Computed values

A sheet of niobium(IV) selenide (space group P63/mmc) (5-layer) was studied in LDA (VWN), where its density of states within about 0.2 eV of the Fermi level equals 0.879 states/eV per atom.

A (10-10)-oriented surface of NiAs-type chromium monoantimonide (space group P63/mmc) (13.5 Å slab) was studied in LDA (remark: doubtful), where its density of states within about 0.2 eV of the Fermi level equals 0.738 states/eV per atom.

A (100)-oriented surface of indium monobismuthide (space group P4/nmm) (12.2 Å slab) was studied in PBE (remark: doubtful), where its density of states within about 0.2 eV of the Fermi level equals 0.475 states/eV per atom.

Within PBEsol, Co1 Fe5 (space group Cmmm) (remark: doubtful) is found to have a density of states within about 0.2 eV of the Fermi level of 0.755 states/eV per atom.

Within PBE, the (110) surface of CuZnSn (space group Fmmm) (6.8 Å film) is found to have a density of states within about 0.2 eV of the Fermi level of 0.264 states/eV per atom.

A (010)-oriented surface of Ba1 Co1 Ge2 Mn1 (space group Fdd2) (10.6 Å slab) was studied in PBE (remark: doubtful), where its density of states within about 0.2 eV of the Fermi level equals 0.731 states/eV per atom, its spin polarisation near the Fermi level equals -8.52 % and its largest spin moment on one atom equals 3.494 μB.

Within PBE, the (101) surface of CoNiSi4 (space group P4/mmm) (6.2 Å film) (remark: doubtful) is found to have a density of states within about 0.2 eV of the Fermi level of 0.223 states/eV per atom.

Within PBEsol, a (0001)-oriented surface of Nb2 Ru9 Ta1 (space group P-3m1) (20.0 Å slab) is found to have a density of states within about 0.2 eV of the Fermi level of 1.082 states/eV per atom.